{"compound": "Ni2CoRuSi8", "space_group": "P4/mmm, tetragonal", "system": "Al at the Ni position (Al_Ni), 1 in 4", "method": "PBE", "substitution energy [eV]": 1.95}
{"compound": "ordered Hf0.5Zr0.5O2", "space_group": "Pc, monoclinic", "system": "Y at the Zr position (Y_Zr), 1 in 4", "method": "PBEsol", "substitution energy [eV]": 2.40}
{"compound": "AlSc2YN4", "space_group": "P2/m, monoclinic", "system": "Sr at the Y position (Sr_Y), 1 in 4", "method": "r2SCAN+rVV10", "remark": "doubtful: it includes the strain energy of another functional's geometry", "substitution energy [eV]": 4.88}
{"compound": "Nb2TaAsP2", "space_group": "Cm, monoclinic", "system": "Si at the P position (Si_P) (site 3 of 4), 1 in 12", "method": "PBE", "substitution energy [eV]": 1.44}